Calculated properties

According to RPBE//rev-vdW-DF2, the reaction NO* → N* + O* on Si-terminated ZrSi2(021) (axes c < a < b) (remark: not checked against measurements; the surface itself rearranges) has an energy change of the surface reaction, each species adsorbed on its own of -3.15 eV.

At the rev-vdW-DF2 level, the dissociation of adsorbed CH2C(C)CH into adsorbed CH2C(C)C and H on Ru(10-15) (remark: this method missed its lab check) shows a barrier height from the adsorbed reactant to the transition state of 0.54 eV.

According to HISS, a regular O atom near the interface of amorphous SiO2 on β-Ga2O3(-201) (5.8 Å into the amorphous SiO2 from interface 2, total charge +1, reaction: among the atoms of O-H, a step that breaks O-H and forms O-H) (remark: one path at one site in one model; not checked against measurements) has a reaction energy ΔEr (EFS − EIS) of 0.30 eV.

At the r2SCAN level, an In atom (bonded to 5 O; 3.69 Å from the defect) at interstitial H (charge +1; as a hydroxyl; nearest metals In at 2.6 Å, In at 2.6 Å, In at 3.0 Å, In at 3.1 Å and In at 3.2 Å) in non-crystalline In–Ga–Zn oxide with [In]:[Ga]:[Zn] = 10:1:1 (remark: not checked against measurements; a learned potential made the glass; includes a lasting rearrangement of the glass; without the cell's charged background, about 0.2 eV higher per unit of positive charge; with the core hole its sign may differ) shows an In 1s binding energy shift without final-state effects, relative to the In average in the defect-free film of 0.02 eV and an In 1s binding energy shift without final-state effects, relative to the same atom in the absence of the defect of -0.02 eV.

According to transition-state theory on ωB97M-V//r²SCAN+rVV10, the reaction O-H* + HfI4 → O-HfI3* + HI at a full inhibitor layer of bis(dimethylamino)dimethylsilane (bound by SiMe2(NMe2)2 + H* → SiC4H12N* + C2H7N; 1.7 per nm²) on a-HfO2 slab with 6.7 surface OH per nm² (10 Pa gas pressure, 1.19 nm² cell) (remark: not checked against measurements; includes a rearrangement of the surface; one patch of a glass that a learned potential made; other bonds change too; with estimated vibrations) has an activation energy from the local Arrhenius slope for gaseous product desorption at 250 °C of 0.33 eV and a decadic logarithm of the rate constant for release of the gaseous product from the surface in s⁻¹ at 250 °C of 12.4.

According to r2SCAN, an O atom (neighbours Ga at 1.86 Å (which has 4 O), Ga at 1.93 Å (5 O), Ga at 1.99 Å (4 O); 2.18 Å from the defect) at an O vacancy holding one H (charge -1; as H on metal; the missing O was bonded to 3 Ga; nearest metals Ga at 1.9 Å, Ga at 1.9 Å, Ga at 2.3 Å, Zn at 3.2 Å and Ga at 3.3 Å) in amorphous Ga-Zn oxide (Ga:Zn = 2:1) (remark: such values missed their lab check; a learned potential made the glass; metals trap two of the electrons, and in HSE06 such forms are almost never as stable as charge +1) has a ¹⁷O NMR quadrupolar coupling parameter C_Q of 6.01 MHz and an asymmetry parameter of the nuclear quadrupole interaction of 0.42.

According to r²SCAN+rVV10, the band of the C-C stretch of CH bonded to two C (mixed with the bend of CH bonded to two C; the highest in wavenumber of 4 such; 2 modes per cell) at the reacting site after the step O-H* + SiPh(OMe)3 → O-SiPh(OMe)2* + MeOH on a-SiO2 with 4.1 surface OH sites per nm² (lateral cell size 1.5 nm²) (remark: not checked against measurements; one small patch, and a learned potential made the glass; the product may have lower forms) has an infrared band strength per cell for out-of-plane polarisation of 0.7 km/mol.

At the LC-ωPBE-D3(BJ)/SMD//B3LYP-D4 with no outer waters level, the anation of [Au(H2O)2]⁺ by I⁻ to yield [AuI(H2O)] and H2O in aqueous medium (remark: the same calculation in ωB97M-V/SMD missed its lab check; the method's mean absolute error on like measurements is 8.8 log units) shows a log K for binding at 25 °C of 19.2.

At the HSE06 level, substrate-free 1L black phosphorus (phosphorene) with one adsorbed Bi atom (remark: such sites, shapes and spins missed their lab check) shows a Δz of Bi above the outermost atomic plane (q = 0) of 1.88 Å, a Bader charge on Bi (q = 0) of 0.28 e, a net magnetic moment from spin at q = -1 of 0.0 μ_B, a nearest-neighbor Bi–P distance in charge state -1 of 2.47 Å, a Δz of Bi above the outermost atomic plane (q = -1) of 1.82 Å and a Bader charge on Bi (q = -1) of 0.14 e.

According to PBEsol, wurtzite ZnO doped with 50% Be on the cation sites (stress-free, Zn24Be24O48 SQS supercell, one configuration) (remark: not checked against measurements) has a low-frequency dielectric constant for E ⊥ c, clamped cell of 9.18 and a static dielectric tensor component ε33 at fixed strain of 9.78.

At the ωB97M-V//r²SCAN+rVV10 level, the reaction N-H* + Ru(dmpd)2 → N-Ru(dmpd)* + Hdmpd (Ru(dmpd)2 = bis(2,4-dimethylpentadienyl)ruthenium) on OH- and NH-terminated β-Si3N4(0001) (6.0 OH/nm², 6.0 NH/nm²) (lateral cell area: 1.50 nm²) (remark: r2SCAN+rVV10 missed its lab check on barriers; a higher saddle may lie on the way; the slab has a lower form) shows an energy barrier with respect to the adsorbed state of 2.39 eV and a transition-state energy referenced to the reactants at infinite separation of 1.40 eV.

At the TASK on r²SCAN geometries level, La-doped In2O3 (Ia-3, 6.25% of In sites substituted, 1.9×10²¹ cm⁻³) (periodic neutral impurity centers of point group 2, first coordination shell of 6 O, pristine r2SCAN lattice vectors, non-SOC calculation) (remark: not checked against measurements; another form is close in energy, and other methods may prefer it) shows a zone-folding-corrected conduction-band group velocity relative to the undoped band's, at the Fermi level that one electron per dopant would give of 1, a spectral weight of the unfolded conduction band at the level corresponding to one electron per dopant of 92 %, a La character of the conduction band at the Fermi level corresponding to one electron per dopant of 0.9 % and a fraction of the conduction band on the replaced host atom prior to doping, at the filling level for one electron per dopant of 3.3 %.